compound  case  method  remark  segregation energy from the film's middle (negative if favorable) [eV per Gd]
freestanding (001)-oriented monoclinic Hf0.5Zr0.5O2 (P21/c) thin film with a thickness of 6 cation layers  Hf and Zr in alternate planes, 2×1 cell, bare, doped with 2 Gd for Hf and 1 O vacancy per 53 Å² cell, dopants in the second cation layer at the face with the lower vacuum level before doping  LDA on r²SCAN+rVV10 geometries  the same calculation in r2SCAN+rVV10 missed its lab check; includes a lasting rearrangement of the host  -0.017
a free-standing (111) film of 6 cation layers cut from polar orthorhombic (Pca21) HfO2  polar axis c, with 1 × (OH⁻ added on the positive face and H⁺ added on the negative face), doped with 2 Gd for Hf and 1 O vacancy per 45 Å² cell, dopants in the outermost cation layer at the polarization's positive face  r²SCAN on r²SCAN+rVV10 geometries  the same calculation in r2SCAN+rVV10 missed its lab check; includes a lasting rearrangement of the host; the doped film is only metastable with the dopants in the middle  -1.268